First-principles data

DFT-LDA predicts that a 2D slab of W2SnTe2S2Se2 has an electronic DOS in a window of about ±0.4 eV centered on the Fermi energy of 0.337 states/eV per atom.
r²SCAN predicts that Sc substituting for In in zinc-blende InP (F-43m) (1 in 16) has a substitution energy E_sub of -1.40 eV.
r²SCAN predicts that a molybdenum dopant on a niobium site in NbIr (P4/mmm) (1 in 16) has a lattice constant a of 2.857 Å, a lattice parameter c of 3.867 Å, a mean dopant–neighbour distance over the 12 closest atoms of 2.769 Å and a lattice volume change on a per-atom basis of -0.324 %.
HSE predicts that Y4Al5Zn (Amm2) has a computed bandgap of 0.00 eV.
HSE predicts that the (010) surface of CsPdTe (C2/m) (4.6 Å film) has a conduction band minimum below the vacuum level of 2.72 eV.
HSE gives Cu2HgSnSe2S2 (Fmm2) a cell volume per atom of 23.2 Å³/atom.
GGA-PBEsol gives a (110)-oriented surface of MoPt2Cu (P4/mmm) (5.8 Å film) a computed bandgap of 0.00 eV.
N12 predicts that a neutral niobium self-interstitial in Ag3NbSe2Te2 (Cmm2) (32-atom cell, from the pure elements) (remark: doubtful: it includes the strain energy of another functional's geometry) has a ΔEf of 1.43 eV.
DFT-LDA gives a 2D slab of ordered MoS1.5Se0.5 (Pmc2_1) (1 layer) a computed minimum direct band gap of 1.758 eV.
r²SCAN predicts that a (11-20)-oriented surface of GePbC (P-3m1) (7.7 Å film) has a mean nearest-neighbour (NN) spacing of 2.006 Å, a film thickness measured between the outermost atomic centers of 6.048 Å and a minimum interatomic distance of 1.829 Å.
HSE predicts that a (100)-oriented surface of Y2SiS (I4_1/amd) (11.2 Å film) has an electronic DOS in a window of about ±0.2 eV centered on the Fermi energy of 0.124 states/eV per atom.
DFT-LDA gives a (11-20)-oriented surface of hcp Ni (P6_3/mmc) (3.7 Å film) an electronic DOS in a window of about ±0.2 eV centered on the Fermi energy of 1.834 states/eV per atom, a spin polarization around the Fermi energy of -80.16 % and a largest atomic spin magnetic moment of 0.744 μB.